Simulation summary

PdNiSr2O5 [Cmc2_1] / r²SCAN+U / hole mass (along c): 1.6 m_e / hole mass (along b): 4.1 m_e / hole mass (along a): 8.3 m_e
Tl3IBrF [P21/m] / r²SCAN+rVV10 / hole mass (along b): 0.66 m_e / hole mass (at 7° from a): 0.71 m_e / hole mass (at 7° from the normal to the ab plane): 3.5 m_e